Simulation summary

compound & space group & case & method & remark & result & experiment \\
\hline
PtCu3Al8 & C222 & -1% biaxial strain in the (100) plane & PBEsol & - & longest Cu bond length in the first coordination shell 2.599 Å; (100) out-of-plane strain 0.791 % & - \\
HLiO & P4/nmm & (001) biaxial strain, ε = -1% & r²SCAN & - & m$_h$* (harmonic average over directions) 1.813 m0 & - \\
AsCdIZn & R3m & (0001) biaxial strain, ε = -2% & PBEsol & - & average volume per atom 29.5 Å³ per atom & - \\
InAlO3 & R32 & -2.25% biaxial strain in the (11-20) plane & PBE+D3(BJ) & doubtful & m$_h$* (harmonic average over directions) 1.329 m0 & - \\
HfSSe & P3m1 & (0001) biaxial strain, ε = -0.5% & rev-vdW-DF2 & - & energy relative to the unstrained structure 0.589 meV/atom; mean in-plane stress (negative in compression) -0.824 GPa & - \\
CrCu$_2$S$_4$Sn & I$\bar{4}$2m & - & PBEsol & - & calculated VBM–CBM gap 0.00 eV & - \\
BaAl2TiO6 & P4/mmm & - & MACE-MPA-0 (machine-learned potential) & - & G$_{Hill}$ 81.09 GPa; Young's modulus (Voigt–Reuss–Hill average) 210.1 GPa; elastic stiffness constant C$_{11}$ 279.5 GPa; elastic stiffness constant C$_{12}$ 154.0 GPa; elastic stiffness constant C$_{13}$ 96.03 GPa; elastic stiffness constant C$_{33}$ 292.2 GPa & - \\
Zr3TiO6Se2 & Pm & at 12 GPa & PBE & - & average volume per atom 13.8 Å³ per atom & - \\
MgCdSTe & R3m & -0.5% biaxial strain in the (11-20) plane & PBE & - & min. optical phonon freq. at Γ (imag. as negative) 51.65 1/cm & - \\
Li$_2$NbO$_6$Ta & R$\bar{3}$ & uniaxial [0001] strain of -3.6%, laterally clamped & rSCAN & - & electron band mass 0.67 m0 & - \\
epsilon-In$_2$S$_3$ & - & - & LDA & - & calculated E$_g$ (direct) 0.742 eV & In2S3 (β, I41/amd): smallest direct gap 2.03 eV (300 K, optical) \\
ReSnS₄ & #156 & - & r2SCAN+rVV10 & - & density of electronic states g(E) within roughly 0.2 eV on either side of the Fermi level 0.399 states/eV per atom; spin polarization around the Fermi energy 62.51 %; largest atomic spin magnetic moment 0.894 μB & - \\